{"formula": "B-Ta2O5", "case": "vanadium dopant on a Ta site", "xc": "HSE06", "remark": "less sure for a partly filled d or f shell; the carriers may be the host's own; a charge may not be stable; the host's gap is unsure; this method missed its lab check", "trap level Et − Ev (+2/0) [eV]": 1.14, "trap depth Ec − Et (+2/0) [eV]": 3.62}
{"formula": "Si3Ge (P-4m2) with Sb on 6.25% of the Ge sites (7.5×10²⁰ cm⁻³)", "case": "ordered alloy, periodic array of neutral dopants, at the undoped r2SCAN lattice, no spin-orbit coupling", "xc": "LAK on r2SCAN geometries", "remark": "not checked against measurements", "energy of the conduction valley at 0.33 of the way from Γ to Z relative to the band edge (undoped host) [eV]": 0.156, "change on doping in the energy of the conduction valley at 0.33 of the way from Γ to Z relative to the band edge [eV]": 0.053}
{"formula": "rutile TiO2 with 2 Ti replaced by Y and 1 oxygen vacancy in a supercell of 8 formula units", "case": "most stable of the arrangements considered, (001) epilayer, +2% equibiaxial strain, symmetry Imm2", "xc": "PBEsol", "remark": "not checked against measurements", "lowest non-acoustic phonon frequency at the gamma point (23-atom cell, LO-TO splitting omitted) [cm^-1]": 63, "highest Γ-point optical phonon frequency (23-atom cell, without LO-TO splitting) [cm^-1]": 796}
{"formula": "non-crystalline In–Ga–Zn oxide with [In]:[Ga]:[Zn] = 4:2:3", "case": "O atom (bonded to 2 In and 2 Zn; to 3 In without the defect; 2.44 Å from the defect) at an O vacancy holding two H (charge 0; as two H on metals; the missing O was bonded to 4 In; nearest metals In at 2.1 Å, In at 2.2 Å, In at 2.6 Å, In at 2.6 Å and In at 3.3 Å)", "xc": "LAK on r2SCAN geometries", "remark": "such values missed their lab check; a learned potential made the glass", "C_Q(¹⁷O) [MHz]": 2.03}
{"formula": "thermally driven atomic layer deposition of molybdenum on its own (110) surface with CH3CH(CH3)OH dosed after Mo((CH3)3CN)2Cl2", "case": "doses: 10 Pa for 2 s then 100 Pa for 10 s, with 5 s purges", "xc": "a mean-field microkinetic model on optB88-vdW//rev-vdW-DF2 (worse than guessing on published processes)", "remark": "this model missed its lab check; the model has no sink for the precursor's carbon, so any that stays limits growth; no growth of Mo, with solid C favoured; that may be false, as this functional puts deposition too far uphill", "net growth per cycle of molybdenum at a deposition temperature of 100 °C [atoms/nm²]": 0.00, "net growth per cycle of molybdenum at a deposition temperature of 200 °C [atoms/nm²]": 0.00, "net growth per cycle of molybdenum at a deposition temperature of 300 °C [atoms/nm²]": 0.00, "net growth per cycle of molybdenum at a deposition temperature of 400 °C [atoms/nm²]": 0.00}
{"formula": "cubic Y2O3", "case": "Ge–N defect pair (GeY–NO), charge 0, C1 symmetry, local vibrational mode: the only one found about its light atoms, mainly a stretch of Ge-N", "xc": "r2SCAN", "remark": "its lab check passed, but had no case like this; the defect has a further local mode, which wasn't calculated", "isotopic shift in harmonic frequency on replacing the defect's ¹⁴N with ¹⁵N [cm^-1]": -19.0}
{"formula": "amorphous In-Ga oxide (In:Ga = 1:1)", "case": "In atom (neighbours O at 2.05, 2.05, 2.12, 2.19 and 2.20 Å; nearest metal Ga at 3.13 Å; 2.35 Å from the defect) at an O vacancy (charge +1; the missing O was bonded to 1 In and 2 Ga; nearest metals Ga at 1.8 Å, Ga at 1.9 Å, In at 2.3 Å, In at 3.5 Å and Ga at 3.6 Å)", "xc": "r2SCAN", "remark": "not checked against measurements; a learned potential made the glass; this method's Ga and In couplings were 30 to 70% too small in two measured radicals; the isotropic part lacks core polarization; this form is never the stable one in HSE06", "a_iso(¹¹⁵In) [MHz]": -27.0, "¹¹⁵In hyperfine interaction along the principal axis of weakest coupling [MHz]": -21.2, "¹¹⁵In HFCC (intermediate-magnitude principal component) [MHz]": -29.6, "principal ¹¹⁵In hyperfine coupling constant of greatest magnitude [MHz]": -30.3}
{"formula": "Ru(0001), with a quarter layer of O in hcp hollows (2×2)", "case": "Hf atom (bonded to 4 N, and to O of the surface) of intact adsorbed Hf(NMe2)4, coverage 0.99 per nm²", "xc": "r2SCAN ΔSCF on r2SCAN+rVV10 geometries", "remark": "not checked against measurements; less sure for a transition metal in a compound", "core-level Hf 4f7/2 binding-energy shift (relative to Hf bonded to 4 N in gaseous Hf(NMe2)4, after adding the adsorbate-free surface's work function) [eV]": 0.32, "initial-state part of the Hf 4f7/2 shift (relative to Hf bonded to 4 N in gaseous Hf(NMe2)4, after adding the adsorbate-free surface's work function) [eV]": 2.32, "final-state (screening) part of the Hf 4f7/2 shift (relative to Hf bonded to 4 N in gaseous Hf(NMe2)4, after adding the adsorbate-free surface's work function) [eV]": -2.00}
{"formula": "clean Si(100)-p(2×2) with buckled dimers", "case": "reaction B2H6 → B2H5* + H*, 1.18 nm² surface unit cell", "xc": "rev-vdW-DF2//r2SCAN+rVV10", "remark": "r2SCAN+rVV10 missed its lab check on barriers; a lower path may exist; other bonds change too", "Ea from the adsorbed state [eV]": 0.05, "apparent activation energy relative to the separated reactants [eV]": -0.34, "highest energy barrier from a minimum lying on the path itself [eV]": 0.52}
{"formula": "Sc-doped 180° (100) domain wall (Sc on the Hf site) in the polar orthorhombic Pca2_1 phase of Hf0.5Zr0.5O2", "case": "with the tetragonal pattern reversed and the polar layers in register, cations ordered in planes that alternate along c, charge -1, defect at (0, 0, 0) of the non-polar parent's cell, one defect per 51 Å² of wall", "xc": "r2SCAN on r2SCAN+rVV10 geometries", "remark": "not checked against measurements; uncorrected for its images' field, which can attract the wall", "defect–domain-wall binding energy (positive = attractive) [eV]": 0.060, "absolute value of the defect energy difference between the two domains [eV]": 0.005}
{"formula": "cubic diamond (C)", "case": "Fe in an interstitial position (Fe_{i})", "xc": "HSE06", "remark": "a lower state may be missing; this method missed its lab check on levels", "zero-phonon transition energy for hole capture by the q = -1 defect [eV]": 3.55, "dFC (hole capture, initial charge state -1) [eV]": 0.14, "⟨ħω⟩ (h⁺ capture, initial q = -1) [meV]": 92, "lower limit of the Huang-Rhys parameter for hole capture at q = -1": 1.5, "classical activation barrier to radiationless hole capture at a centre of charge -1 [eV]": 21.32, "emission peak energy for radiative hole capture in charge state -1 [eV]": 3.42}
{"formula": "h-BN", "sg": "P63/mmc", "case": "N on B's site next to interstitial H, at the measured lattice, charge +1, C3v symmetry, local vibrational mode: the only one, mainly a stretch of N-H", "xc": "RPBE", "harmonic vibrational frequency [cm^-1]": 2823}